Calculated properties

a shorted capacitor of wurtzite Al0.67Sc0.33N (0001) between Rh(110) electrodes, 8 cation planes thick, ordered alloy with zigzag chains of the rarer cation, fcc Rh strained to fit the film, abrupt single-domain model, at the interface that the polarization points toward; r2SCAN+rVV10 (remark: not checked against measurements; the electrode is strained by up to 5.0%); areal density of N(film)–Rh(electrode) contacts: 7.2 per nm²; shortest contact distance between film N and electrode Rh atoms: 2.28 Å; mean interfacial bond length between film N and electrode Rh: 2.38 Å; areal density of Al(film)–Rh(electrode) contacts: 22.9 per nm²; shortest contact distance between film Al and electrode Rh atoms: 2.41 Å; mean interfacial bond length between film Al and electrode Rh: 2.76 Å
SiO$_{2}$(101) surface (α-cristobalite) bearing 4.9 OH/nm² as single silanols, reaction O-Si(nPr)Cl2* + H2O + H2O → O-Si(nPr)Cl(OH)* + HCl + H2O (co-reactant's ligand exchange; following O-H* + Si(nPr)Cl3 → O-Si(nPr)Cl2* + HCl; the grafted Si is bonded to one O of the surface), surface supercell of 1.63 nm²; ωB97M-V//r2SCAN+rVV10 with a CCSD(T) cluster correction (remark: r2SCAN+rVV10 missed its lab check on barriers; a higher saddle may lie on the way; a lower path may exist); activation barrier relative to the adsorbed state: 0.91 eV; saddle-point energy relative to the separated reactants: -0.19 eV; barrier for the back reaction of the adsorbed products: 0.78 eV; overall energy barrier including desorption (largest rise from any state to a later one): 1.05 eV
orthorhombic LiBaGe$_{2}$ (Pnma), at the r2SCAN equilibrium geometry, lattice constants ordered b < a < c; DFT (r2SCAN); areal ballistic conductance for transport normal to the (001) plane: 0.0600 ×10¹⁵ S/m²; areal ballistic conductance for transport normal to the (100) plane: 0.272 ×10¹⁵ S/m²; areal ballistic conductance for transport normal to the (010) plane: 0.231 ×10¹⁵ S/m²; areal ballistic conductance for transport normal to the (110) plane: 0.228 ×10¹⁵ S/m²; areal ballistic conductance for transport normal to the (101) plane: 0.232 ×10¹⁵ S/m²; areal ballistic conductance for transport normal to the (011) plane: 0.216 ×10¹⁵ S/m²
short-circuited TiN(111)/GaN(0001)/TiN(111) capacitor with a wurtzite film and N-terminated electrodes, thickness 8 cation planes, B1-TiN strained in plane to the ferroelectric, atomically sharp interfaces, monodomain; PBEsol on r2SCAN+rVV10 geometries (remark: the same calculation in r2SCAN+rVV10 missed its lab check; the electrode is strained by up to 6.6%; an electrode reconstructed; sensitive to the k-mesh; includes any change in the interface's bonding); n-type SBH difference between polarization states (away from minus toward the electrode): 0.11 eV
rhombohedral indium gallium zinc oxide (ZnInGaO$_{4}$) (R3m), magnesium substitutional on zinc, ordered model, q = 0, defect density 1e20 cm⁻³, orientational average; PBEsol (partly with r2SCAN force constants) + T-matrix and Boltzmann transport (remark: the same calculation in r2SCAN missed its lab check; the real, disordered material conducts heat much less well); lattice thermal conductivity κ$_{L}$ at 200 K: 37.5 W/(m·K); lattice thermal conductivity κ$_{L}$ at 400 K: 15.5 W/(m·K); lattice thermal conductivity κ$_{L}$ at 600 K: 9.73 W/(m·K)
the reaction CNC(CH2)NC* → CH2CNC* + CN* on Ru(0001) precovered with 3.9 CN per nm², 1.02 nm² cell; optB88-vdW//rev-vdW-DF2 (remark: the same calculation in rev-vdW-DF2 missed its lab check on clean surfaces' barriers; the layer rearranges into a higher form than its reference, and a lower one may exist); E$_{TS}$ − E$_{IS}$, with the adsorbed reactant as initial state: 1.13 eV; E$_{a}$ of the reverse step, with the products adsorbed apart as the reference: 0.54 eV
substitutional zinc (Zn_Hf) near the interface in an amorphous HfO$_{2}$-on-InGaZn$_{4}$O$_{7}$ stack, both layers amorphous, distance to interface 1 = 1.0 Å, in a-HfO$_{2}$, O coordination number 5; hybrid DFT (HSE06) (remark: one site in one model; a metastable level; this method missed its lab check; includes rebonding); vertical charge transition level above the VBM of amorphous InGaZn$_{4}$O$_{7}$ (charge +1 → 0): 2.99 eV; E$_{relax}$ after vertical transition (+1 → 0): 1.79 eV; 1D configuration coordinate offset ΔQ, charge states +1/0: 15.9 amu^½ Å
bare Cu(111) versus amorphous SiO2 with 4.1 Si-CH3 per nm², initial uptake of HfCl4 with no inhibitor, precursor partial pressure 10 Pa; transition-state theory on optB88-vdW//r2SCAN+rVV10 (no better than guessing on published processes) (remark: r2SCAN+rVV10 missed its lab check on sticking probabilities; first steps on ideal surfaces, not a film's selectivity; one patch of a glass that a learned potential made; the limits are for a further step that takes 1 s or no time; the slab may have a lower form; this approach missed its lab check on selectivity); lower limit of log10 of the uptake rate on Cu(111) over that on methylated SiO2 (150 °C): 7.5; lower limit of log10 of the uptake rate on Cu(111) over that on methylated SiO2 (250 °C): 3.7; lower limit of log10 of the uptake rate on Cu(111) over that on methylated SiO2 (350 °C): 1.1; upper limit of log10 of the uptake rate on Cu(111) over that on methylated SiO2 (150 °C): 15.5; upper limit of log10 of the uptake rate on Cu(111) over that on methylated SiO2 (250 °C): 13.3; upper limit of log10 of the uptake rate on Cu(111) over that on methylated SiO2 (350 °C): 11.7
initially bare Ge(100), with buckled dimers (p(2×2)), after adsorbing 12.5 F per nm², 1.28 nm² cell; r2SCAN+rVV10 (remark: a rebuilt layer, which a real surface needn't reach; this method missed its lab check on level shifts); surface-modification-induced change in vacuum level relative to the electrostatic potential at the slab center: 2.51 eV
AsOCl$_{2}$ + Cl⁻ channel of DEA to gaseous AsOCl$_{3}$; ωB97M-V//ωB97X-D3(BJ) (remark: not checked against measurements); 0 K thermochemical threshold energy: -0.77 eV
zinc- and titanium-codoped wurtzite GaN, with 8.33% and 8.33% of cation sites occupied, respectively, (0001) film, biaxial strain ε = +2%, one quasi-random cation arrangement in a Ga$_{40}$Zn$_{4}$Ti$_{4}$N$_{48}$ cell; DFT (r2SCAN) (remark: not checked against measurements); k_t²: 3.6 %
OH-terminated amorphous HfO$_{2}$ (6.7 OH nm⁻²), reaction [C4H10O3Si]H* + HfCp(NMe2)3 → [C4H10O3Si]Hf(C5H5)(NMe2)2* + HNMe2 (HfCp(NMe2)3 = (cyclopentadienyl)tris(dimethylamido)hafnium) at a full inhibitor layer of butyltrihydroxysilane (bound by Si(nBu)(OH)3 + OH* → SiC4H11O3* + H2O; 4.2 per nm²), less one molecule per cell,, A = 1.19 nm², P = 10 Pa; transition-state theory on rev-vdW-DF2//r2SCAN+rVV10 (remark: not checked against measurements; an unconfirmed saddle; one patch of a glass that a learned potential made; the reference layer relaxed to a lower form; the separated products may be too high; with estimated vibrations); base-10 logarithm of the per-site net rate in s⁻¹ at 150 °C, assuming no competing reactions: 2.4; base-10 logarithm of the per-site net rate in s⁻¹ at 250 °C, assuming no competing reactions: 1.1; base-10 logarithm of the per-site net rate in s⁻¹ at 350 °C, assuming no competing reactions: 0.3
carbon–neon neutral-atom pair in isolation, lowest electronic state found, classical scattering, repulsive part of the potential, vs. center-of-mass energy; scalar-relativistic r2SCAN (remark: not checked against measurements); diffusion cross section at 100 eV: 1.35 Å²; diffusion cross section at 300 eV: 0.719 Å²; diffusion cross section at 1000 eV: 0.288 Å²; diffusion cross section at 3000 eV: 0.0954 Å²
RuAl(001)/KNbO$_{3}$(001)/RuAl(001) capacitor (P4mm film, Ru-terminated electrodes) under short-circuit boundary conditions, 17-cation-layer film, NbO$_{2}$ termination, CsCl-structured RuAl strained to the film lattice, abrupt monodomain model; TASK on r2SCAN+rVV10 geometries (remark: the same calculation in r2SCAN+rVV10 missed its lab check; the electrode is strained by up to 5.8%; sensitive to the k-mesh; carriers spilled into the film in r2SCAN+rVV10, so barriers and fields reflect a pinned band edge, not the interface; includes any change in the interface's bonding); n-type SBH difference between polarization states (away from minus toward the electrode): 1.02 eV
antipolar orthorhombic (Pbca) Hf0.5Zr0.5O2 with Cd on 6.25% of the cation sites and compensating vacancies on 3.12% of the O sites, stress-free, one quasi-random Hf15Zr15Cd2O62 cell; HSE06 on r2SCAN+rVV10 geometries (remark: not checked against measurements); calculated electronic band gap (counting any defect levels): 4.8 eV
GaN (P63mc), wurtzite structure, in tension along [10-11], other stresses relaxed; HSE06 on r2SCAN geometries (remark: the same calculation in r2SCAN missed its lab check); ideal tensile strength estimated at the r2SCAN peak strain: 37.9 GPa
gaseous TaF5(NMe3)⁺, doublet, in loosely held pieces, cation of: pentafluoro(trimethylamine)tantalum; ωB97X-D3(BJ); zero-point vibrational energy: 3.582 eV
reaction of H$_{2}$O with GeH$_{2}$(OH)(GeH$_{3}$) in water to give H$_{2}$ and GeH(OH)$_{2}$(GeH$_{3}$), undissociated species, c = 1 mol/L, pure H2O as implicit solvent only; LC-ωPBE-D3(BJ)/SMD//B3LYP-D4 (remark: checked against only a few measurements); ΔG$_{rxn}$ at 25 °C: -16.9 kJ mol⁻¹
the gas-phase dissociative ionization e⁻ + CF3CF2CHF2 → C2F5 + CHF2⁺ + 2 e⁻, parent molecule: 1,1,1,2,2,3,3-heptafluoropropane; ωB97M-V//ωB97X-D3(BJ); 0 K thermochemical threshold energy: 12.53 eV
4H-silicon carbide, magnesium substitutional on silicon, 4H polytype, charge 0, spin 1, on the quasi-cubic site of Si, about Cs symmetry, nucleus: Si with 4 C at 1.85 to 1.89 Å, 1.85 Å from the atom with the most spin, mean of 2 alike; r2SCAN on HSE06 geometries; spin-up minus spin-down electron count in the atom's Voronoi cell: 0.001 electrons
cubic silicon (Si) (Fd$\bar{3}$m), Si knock-on, single 15.7 eV recoil along [0.03 -1 0.37] in a 144-atom cell at 0 K, 4-fold Si coordination, launched 43° from the vector to a bonded neighbour, initial line of flight passing 1.2 Å from the Si atom 4.3 Å ahead; HSE06 on r2SCAN geometries (remark: not checked against measurements); highest potential energy of any trajectory frame, referenced to the ideal crystal: 13.96 eV
bare Ru(0001) versus amorphous Si3N4 with 4.3 NH2 and 4.3 NH per nm², initial uptake of bis(ethylcyclopentadienyl)ruthenium after the inhibitor N,N-dimethylaniline (100 Pa; a full layer wherever it stays), precursor at 10 Pa; transition-state theory on rev-vdW-DF2//r2SCAN+rVV10 (no better than guessing on published processes) (remark: this method missed its lab check on sticking probabilities; first steps on ideal surfaces, not a film's selectivity; one patch of a glass that a learned potential made; the slab has a lower form; this approach missed its lab check on selectivity; uptake on Ru(0001) is rough; uptake on Si3N4 is rough); log10(R_Ru(0001)/R_Si$_{3}$N$_{4}$) for uptake at 150 °C: 10.9; log10(R_Ru(0001)/R_Si$_{3}$N$_{4}$) for uptake at 250 °C: 8.8; log10(R_Ru(0001)/R_Si$_{3}$N$_{4}$) for uptake at 350 °C: 7.4
gaseous Ta(SH)5, name: pentakis(sulfanyl)tantalum; ωB97X-D3(BJ); shortest distance from the central tantalum atom to a ligand sulfur atom: 2.350 Å; longest center-to-ligand Ta–S distance: 2.391 Å; smallest ∠(S–Ta–S): 85 deg; maximum S-Ta-S angle: 160 deg
gas-phase dissociation c-C4H2F4 → C4HF4 (SMILES FC1(F)[C]=CC1(F)F) + H, parent molecule: 3,3,4,4-tetrafluorocyclobutene; B2GP-PLYP-D3(BJ)//ωB97X-D3(BJ) (remark: not checked against measurements); D_0: 4.95 eV